ordered Cd0.5Hg0.5Se (space group P3m1, No. 156) | LDA | cell volume per atom 27.3 Å³/atom